Simulation summary

crystal  space group  case  method  remark  result
Fe3Pt4Ni4  Immm  -  optPBE-vdW  -  net magnetization 1.12 Bohr magnetons per atom
Chevrel-phase Mo3S4  -  substitutional In impurity at the Mo site, substituted fraction x = 1/12  MACE-MPA-0 (machine-learned potential)  -  substitution energy 1.78 eV
orthorhombic Rh5Si3  No. 55  (010) surface, 15.2 Å thick film  MACE-MPA-0 (machine-learned potential)  -  surface formation energy 1.99 J/m^2
hexagonal ZrNbRh6  No. 194  neutral Zr vacancy, supercell of 48 atoms  HSE06  -  DOS within ~0.4 eV of EF 0.646 states/eV per atom
hexagonal NbNi3  No. 194  -  GGA-PBEsol  -  DOS within ~0.4 eV of EF 0.599 states/eV per atom; shear modulus (VRH average) 102.2 GPa; VRH-averaged elastic modulus E 267.8 GPa; second-order elastic constant C11 408.2 GPa; second-order elastic constant C12 162.0 GPa; second-order elastic constant C13 142.2 GPa
hexagonal W3S2Te4  No. 187  -  r2SCAN+rVV10  -  a-axis lattice constant 3.403 angstrom; unit cell dimension c 21.24 angstrom; crystal density 8.775 g cm⁻³; mean NN distance 2.626 angstrom; average bond length from Te to its 3 closest atoms 2.705 angstrom
orthorhombic Ta5Ru6Ni  No. 71  -  SevenNet-l3i5 (machine-learned potential)  doubtful: it relaxed to a cell whose proportions differ from the given one's by over 8%  minimum optical phonon frequency ω_min at the Γ point (imaginary modes negative) -52.75 1/cm
hexagonal Ca5Ir3O12  No. 189  substitutional Pb impurity at the Ca site (6-fold site), substituted fraction x = 1/10  r²SCAN  -  DOS within ~0.4 eV of EF 0.468 states/eV per atom
tetragonal Ta4MoCr  No. 123  (110) surface, 11.2 Å thick film  PET-OMat-S (machine-learned potential)  -  surface formation energy 2.45 J/m^2
YSc2Hf3N6  C2/m  -  PET-MAD-S 1.6 (machine-learned potential)  -  bulk elastic modulus 219 GPa
Mg2MnCl6  -  nanosheet  TASK  -  highest spin magnetic moment among all atomic sites 4.635 Bohr magnetons
trigonal ScTlGeBr6  No. 149  (11-20) surface, 7.0 Å thick film  GGA-PBEsol  -  IP 6.55 eV
monoclinic aluminum vanadate  No. 13  neutral interstitial Li atom, supercell of 24 atoms  r²SCAN  doubtful  calculated largest gap near EF 1.626 eV
rhombohedral VTa2NbC4  No. 166  substitutional W impurity at the Nb site, substituted fraction x = 1/4  r²SCAN  -  a-axis lattice constant 3.114 angstrom; unit cell dimension c 30.24 angstrom; average bond length at the dopant site (6 nearest neighbors) 2.211 angstrom; lattice volume change on a per-atom basis -0.572 %
PbFAt  -  nanosheet  HSE06  -  IP 6.51 eV
InGeS3  P-31m  -  HISS  -  calculated energy gap 2.48 eV